Computed values

HSE06 on r2SCAN geometries run on amorphous InGaZnO_x (In/Ga/Zn molar ratio 2/3/1), Ga atom (neighbours O at 1.76, 1.76 and 1.79 Å; nearest metal Zn at 2.90 Å; 2.37 Å from the defect) at an O vacancy (charge +2; the missing O was bonded to 2 In and 2 Ga; nearest metals Ga at 2.4 Å, In at 2.5 Å, Ga at 2.6 Å, In at 2.9 Å and In at 3.6 Å) (remark: such values missed their lab check; a learned potential made the glass) finished: quadrupole coupling C_Q of ⁷¹Ga = 67.4 MHz, field-gradient asymmetry η = 0.06
DFT-r2SCAN run on amorphous InGaO_x (In/Ga = 1/5), Ga atom (bonded to 4 O; 3.48 Å from the defect) at interstitial H (charge -1; as H on metal; nearest metals Ga at 1.5 Å, In at 2.5 Å, Ga at 2.8 Å, Ga at 2.9 Å and Ga at 3.2 Å) (remark: such values missed their lab check; a learned potential made the glass; usually not the lowest form at this charge) finished: quadrupole coupling C_Q of ⁷¹Ga = 11.7 MHz, field-gradient asymmetry η = 0.27
HSE06 on r2SCAN geometries run on amorphous GaZnO_x (Ga/Zn = 5/1), Ga atom (bonded to 4 O; 2.46 Å from the defect) at interstitial H (charge +1; as a hydroxyl; nearest metals Ga at 2.4 Å, Ga at 2.5 Å, Ga at 2.5 Å, Zn at 3.0 Å and Ga at 3.1 Å) (remark: such values missed their lab check; a learned potential made the glass) finished: quadrupole coupling C_Q of ⁷¹Ga = 14.2 MHz
LAK on r2SCAN geometries run on amorphous InGaO_x (In/Ga = 1/2), Ga atom (bonded to 5 O; 3.73 Å from the defect) at interstitial H (charge +1; as a hydroxyl; nearest metals Ga at 2.4 Å, In at 2.6 Å, In at 2.7 Å, In at 2.9 Å and Ga at 3.1 Å) (remark: such values missed their lab check; a learned potential made the glass; the sign means little, as η is near 1) finished: quadrupole coupling C_Q of ⁷¹Ga = -15.9 MHz
LAK on r2SCAN geometries run on amorphous Ga-Zn oxide (Ga:Zn = 1:1), Ga atom (bonded to 5 O; 2.61 Å from the defect) at interstitial H (charge -1; as a hydroxyl; nearest metals Zn at 2.6 Å, Ga at 2.6 Å, Zn at 2.7 Å, Zn at 2.8 Å and Ga at 2.9 Å) (remark: such values missed their lab check; a learned potential made the glass; metals trap two of the electrons) finished: quadrupole coupling C_Q of ⁷¹Ga = -12.4 MHz
LAK on r2SCAN geometries run on amorphous InGaO_x (In/Ga = 2/1), Ga atom (bonded to 4 O; 3.38 Å from the defect) at interstitial H (charge +1; as a hydroxyl; nearest metals In at 2.4 Å, In at 2.4 Å, In at 3.0 Å, Ga at 3.1 Å and Ga at 3.1 Å) (remark: such values missed their lab check; a learned potential made the glass) finished: quadrupole coupling C_Q of ⁷¹Ga = 15.3 MHz
HSE06 on r2SCAN geometries run on amorphous InGaZnO_x (In/Ga/Zn molar ratio 1/4/1), Ga atom (with a share of the trapped electrons; neighbours O at 1.96, 2.04, 2.07 and 2.17 Å; nearest metal Ga at 2.87 Å; 1.81 Å from the defect) at an O vacancy holding one H (charge -1; as H on metal; the missing O was bonded to 1 In and 2 Ga; nearest metals In at 1.8 Å, Ga at 1.8 Å, Ga at 2.4 Å, Ga at 3.2 Å and Ga at 3.3 Å) (remark: such values missed their lab check; a learned potential made the glass; metals trap two of the electrons, and in HSE06 such forms are almost never as stable as charge +1) finished: quadrupole coupling C_Q of ⁷¹Ga = -8.3 MHz, field-gradient asymmetry η = 0.56
HSE06 on r2SCAN geometries run on amorphous GaZnO_x (Ga/Zn = 1/2), Ga atom (bonded to 4 O; to 5 O without the defect; 2.51 Å from the defect) at an O vacancy with one H 2.8 Å away (charge -1; as H on metal; the missing O was bonded to 3 Ga; the metals nearest to the vacant site are Ga at 1.5 Å, Ga at 1.6 Å, Ga at 2.5 Å, Zn at 3.3 Å and Zn at 3.7 Å) (remark: such values missed their lab check; a learned potential made the glass; metals trap two of the electrons, and in HSE06 such forms are almost never as stable as charge +1) finished: quadrupole coupling C_Q of ⁷¹Ga = -21.8 MHz
DFT-r2SCAN run on amorphous Ga-Zn oxide (Ga:Zn = 2:1), Ga atom (bonded to 4 O; 3.85 Å from the defect) at interstitial H (charge +1; as a hydroxyl; nearest metals Zn at 2.3 Å, Ga at 2.4 Å, Zn at 2.8 Å, Ga at 3.0 Å and Ga at 3.1 Å) (remark: such values missed their lab check; a learned potential made the glass) finished: quadrupole coupling C_Q of ⁷¹Ga = -10.1 MHz, field-gradient asymmetry η = 0.41
LAK on r2SCAN geometries run on amorphous Ga2O3, Ga atom (with a share of the trapped electrons; neighbours O at 1.94, 1.94, 1.96 and 2.10 Å; nearest metal Ga at 2.40 Å; 1.88 Å from the defect) at an O vacancy holding one H (charge -1; as H on metal; the missing O was bonded to 3 Ga; nearest metals Ga at 1.6 Å, Ga at 1.9 Å, Ga at 2.1 Å, Ga at 3.2 Å and Ga at 3.4 Å) (remark: such values missed their lab check; a learned potential made the glass; metals trap two of the electrons) finished: quadrupole coupling C_Q of ⁷¹Ga = 26.8 MHz, field-gradient asymmetry η = 0.35
DFT-r2SCAN run on amorphous In-Ga-Zn oxide (In:Ga:Zn = 3:2:1), Ga atom (bonded to 5 O; to 4 O without the defect; 3.65 Å from the defect) at interstitial H (charge -1; as a hydroxyl; nearest metals Ga at 2.4 Å, Ga at 2.5 Å, In at 2.6 Å, In at 2.9 Å and Ga at 3.3 Å) (remark: such values missed their lab check; a learned potential made the glass; metals trap two of the electrons, and in HSE06 such forms are almost never as stable as charge +1) finished: quadrupole coupling C_Q of ⁷¹Ga = -13.0 MHz, field-gradient asymmetry η = 0.25
DFT-r2SCAN run on amorphous InGaZnO_x (In/Ga/Zn molar ratio 1/2/1), Ga atom (bonded to 4 O; 3.06 Å from the defect) at an O vacancy holding two H (charge 0; as two H on metals; the missing O was bonded to 1 In, 1 Ga and 1 Zn; nearest metals Zn at 1.8 Å, Ga at 2.1 Å, In at 2.6 Å, Ga at 3.1 Å and Ga at 3.2 Å) (remark: such values missed their lab check; a learned potential made the glass; the sign means little, as η is near 1) finished: quadrupole coupling C_Q of ⁷¹Ga = 18.8 MHz, field-gradient asymmetry η = 0.96